Calculated properties

* 4H-SiC, vanadium atom occupying a Si lattice site neighboring a Cl atom occupying a C lattice site, on the quasi-cubic site of C and the quasi-cubic site of Si, net spin 1 μB at charge +3 and 2 μB at charge +2: DD-r2SCAN + one-dimensional multiphonon theory with HSE06 coupling (remark: other routes probably dominate; the repulsion is overstated; such values missed their lab check badly, and real capture can be far faster) direct multiphonon capture cross-section at 300 K (hole capture at charge +2) 3.4e-22 cm²
* B3 AlP, Ru_{Al} center, charge +1, no free-carrier scattering, 1e20 defects/cm³: HSE06 (partly with r2SCAN force constants) + T-matrix and Boltzmann transport (remark: the same calculation in r2SCAN missed its lab check on dopants that give free carriers; the defect's scattering is probably a little low) reduction of the lattice thermal conductivity at 300 K 53 %, added thermal resistivity at 300 K 11 m K/kW
* the gas-phase dissociative electron attachment e⁻ + TePh2 → TePh⁻ + Ph: PBE0-D3(BJ)//ωB97X-D3(BJ) (remark: not checked against measurements) thermochemical threshold energy at 0 K 0.60 eV
* elementary step CH3OH* → CH3O* + H* on CH2CHCH2-covered Mo(321) with 2.7 preadsorbed CH2CHCH2 per nm², 1.11 nm² cell: optB88-vdW//rev-vdW-DF2 (remark: the same calculation in rev-vdW-DF2 missed its lab check on clean surfaces' barriers; the layer rearranges into a higher form than its reference, and a lower one may exist) reverse activation barrier from the separately adsorbed products 1.81 eV
* bare Ag(111) surface, ordered monolayer of the alkyne C10H18 (R-C≡CH → RCC* + ½ H2, R = octyl), 5.56 molecules per nm², 2 per cell: rev-vdW-DF2 number of gauche bonds in the tails 0 per cell, mean number of bonds to the surface 3 per molecule, mean bond length from the molecule's C to the surface's Ag 2.28 Å
* rutile TiO2, Tc_{Ti} center, charge +2, spin 1/2, about C2 symmetry, nucleus: Ti with 6 O at 1.93 to 2.07 Å, 3.63 Å from the atom with the most spin, mean of 4 alike: r2SCAN on HSE06 geometries (remark: not checked against measurements) quadrupole coupling eQVzz/h of ⁴⁷Ti -21.8 MHz
* amorphous HfO2 on an amorphous InGaZnO4 substrate, Ga vacancy with added 2 H (charge +2; spin moment 1 μB; 2.3 Å into the amorphous InGaZnO4 from the interface; nearest its centre are O at 1.7 Å, O at 2.0 Å and H at 2.3 Å) in a stack: PBEsol on HSE06 geometries (remark: atoms' shifts narrowly missed their lab check; one small model of the interface; includes a wider rearrangement of the stack; atoms move off their sites) initial-state In 3d binding-energy shift caused by the defect (one atom 4.0 Å from the defect's centre) 0.07 eV, initial-state Ga 2p binding-energy shift caused by the defect (one atom 4.0 Å from the defect's centre) 0.16 eV, initial-state Ga 2p binding-energy shift caused by the defect (one atom 4.3 Å from the defect's centre) 0.26 eV, initial-state O 1s binding-energy shift caused by the defect (one atom 5.0 Å from the defect's centre) 0.30 eV, initial-state Hf 4f binding-energy shift caused by the defect (one atom 5.2 Å from the defect's centre) 0.15 eV, initial-state O 1s binding-energy shift caused by the defect (one atom 5.6 Å from the defect's centre) 0.02 eV
* Al(CH3CH(CH2)CH3)(acac) adsorbed on Al/Cu-terminated η2-CuAl(001) (axes b < c < a), acac: acetylacetonate: rev-vdW-DF2 (remark: this method missed its lab check) formation energy (against Al(s), CH4(g), H2O(g) and H2(g)) 3.77 eV
* TiSi (titanium silicide) (#62), W_{Ti} center: r²SCAN Bader charge of W 0.20 e, magnetic moment of W 0 μB, relaxation volume -2.8 Å³, shortest W-Si distance 2.54 Å, shortest W-Ti distance 3.18 Å
* antipolar Pbca phase of Hf0.5Zr0.5O2 with Sr and Nb substituted on 6.25% and 12.5% of the cation sites, respectively, stress-free, one quasi-random Hf13Zr13Nb4Sr2O64 cell: LDA (remark: not checked against measurements) shortest edge of the pseudocubic cell 4.981 Å, middle edge of the pseudocubic cell 5.031 Å, longest edge of the pseudocubic cell 5.209 Å
* clean Ir(111) surface, band of the antisymmetric C-H stretch of CH3 bonded to C (mixed with the symmetric C-H stretch of CH2 bonded to C and Ir; 2 modes per cell) at the reacting site before the step Et* + H* → C2H6 (earlier: C2H6 dissociates at a bond to H), 1.0 nm² cell: PBEsol (remark: such values missed their lab check in r2SCAN+rVV10) harmonic wavenumber (intensity-weighted mean) 2956 cm-1
* vacant O site near the boundary between Al2O3 and In0.5Ga0.5As(110), 1.8 Å into the amorphous Al2O3 from interface 2, the lower (110) face of In0.5Ga0.5As against Al2O3, at a site bonded to 3 Al: r²SCAN (remark: one site in one model; shallow levels aren't counted) stable charge across the gap of In0.5Ga0.5As 0.00 e
* thermal ALD Ni from Ni(Me-amd)2 with successive HI and H2 exposures on Ni(111), doses: 10 Pa for 2 s then 100 Pa for 10 s then 100 Pa for 10 s, with 5 s purges, Me-amd: N,N'-dimethylacetamidinate: a mean-field microkinetic model on rev-vdW-DF2 (worse than guessing on published processes) (remark: this model missed its lab check; the model has no sink for the precursor's carbon, so any that stays limits growth; rests on which adsorbates are assumed to crowd each other; the precursor may go on decomposing, so the real window may end far lower; the film may be impure; by-products leave only because the model's crowding weakens their binding) lowest temperature of the ALD window (scanned from 50 to 400 °C) 275 °C
* amorphous In-Ga-Zn oxide (In:Ga:Zn = 2:1:3), Zn atom (bonded to 4 O; 2.78 Å from the defect) at an O vacancy holding one H (charge +1; as H on metal; the missing O was bonded to 3 In and 1 Zn; nearest metals In at 2.0 Å, Zn at 2.3 Å, In at 2.4 Å, In at 2.5 Å and Zn at 2.8 Å): r²SCAN (remark: such values missed their lab check; a learned potential made the glass) quadrupole coupling C_Q of ⁶⁷Zn 21.0 MHz, field-gradient asymmetry η 0.47
* amorphous In-Ga-Zn oxide (In:Ga:Zn = 3:2:1), O atom (bonded to 1 In, 1 Ga and 1 Zn; 2.88 Å from the defect) at interstitial H (charge +1; as a hydroxyl; nearest metals Ga at 2.5 Å, In at 2.7 Å, Zn at 2.8 Å, Ga at 3.1 Å and In at 3.1 Å): r²SCAN (remark: such values missed their lab check; a learned potential made the glass; includes a lasting rearrangement of the glass) quadrupole coupling C_Q of ¹⁷O 4.49 MHz, field-gradient asymmetry η 0.80
* In-vacancy defect near the interface of pseudomorphically strained In0.5Ga0.5As on InP(001), 2.2 Å into the In0.5Ga0.5As from interface 1, at a site bonded to 4 As: HSE06 (remark: one site in one model; the defect moves or rebonds away from this site; not converged with the cell's size; a broken-symmetry spin state; this method missed its lab check) effective correlation energy U (charge 0) -0.14 eV, effective correlation energy U (charge -1) -0.24 eV
* gas-phase protolysis Ti(N(CH3)2)2Cl2 + CH3OH → Ti(N(CH3)2)(CH3O)Cl2 + HN(CH3)2: PBE0-D3(BJ)//ωB97X-D3(BJ) (remark: the same calculation in ωB97M-V missed its lab check on transition metals' reaction enthalpies) reaction enthalpy at 298 K -53.5 kJ/mol
* baddeleyite-type HfO2, W_{Hf}-Si_{Hf} associate, charge -2, spin 1, about C1 symmetry, nucleus: O with 1 Si at 1.67 Å and 2 Hf at 2.11 to 2.19 Å, 4.43 Å from the atom with the most spin: PBEsol on HSE06 geometries (remark: may be spin-contaminated) isotropic ¹⁷O hyperfine coupling a 28.4 MHz, axial ¹⁷O hyperfine coupling b (A∥ = a + 2b) 3.86 MHz, quadrupole coupling eQVzz/h of ¹⁷O -3.05 MHz, net spin on the atom (in its Voronoi cell) -0.048 electrons
* Zr (#194), diffusion of interstitial Zn: optB86b-vdW on r2SCAN geometries (remark: the same calculation in r2SCAN missed its lab check; a lower path may be missing) energy of the highest saddle above the substitutional guest 2.14 eV
* amorphous Si40O70 (SiOₓ, x = 1.75), reaction Si-Si + NH3 → Si-NH2 + H-Si of one molecule with one Si-Si bond, at one 2.37 Å bond picked for a low transition state, with the attacked Si bonded to 2 O and 2 Si, and the leaving Si to 3 O and 1 Si at angles of 103°, 112° and 117° to the bond, with the molecule beside it, before it reacts: r2SCAN+rVV10 (remark: the glass is a bond-switching model) distance from the attacked Si to the leaving Si 2.35 Å, distance from the attacked Si to the molecule's N 2.16 Å, distance from the molecule's N to the transferred H 1.02 Å, distance from the leaving Si to the transferred H 3.19 Å
* aqueous cleavage of the Si-O bond of Si(OH)2-O in the ring Si(OH)2O(SiH2O)3 (a cluster model of SiO2) by H2PO4⁻, 3 further explicit waters, etchant at 1 mol/L, associative path: ωB97M-V/SMD//B3LYP-D4 (remark: this method missed its lab check) electronic energy of the product complex relative to the separated reactants -60.6 kJ/mol
* HCOOH* dissociation to CHOH* and O* on the Ru(10-15) surface with 1.8 preadsorbed EtCp ligands per nm², 1.69 nm² cell: harmonic transition-state theory on RPBE//rev-vdW-DF2 (remark: any barrier to entering the layer is left out) log10 of the reaction probability per collision from the gas (300 °C, if the layer doesn't block it) -9.6
* reactant complex of the gas-phase abstraction Co(Me-amd)2 + H → Co(CH3NC(CH2)NCH3)(Me-amd) + H2, quintet; Me-amd: N,N'-dimethylacetamidinate: r2SCAN-D4//ωB97X-D3(BJ) (remark: not checked against measurements) enthalpy at 298 K relative to the separated reactants -7.0 kJ/mol
* Rh-Al compound RhAl (#221), Ar_{i} center, most stable site, Ar next to 2 Al and 4 Rh, Ar taken from Ar gas: r²SCAN (remark: not checked against measurements; the small cell strains the interstitial, raising its energy) solution energy (without zero-point energy) 13.38 eV, solution energy (with zero-point energy) 13.43 eV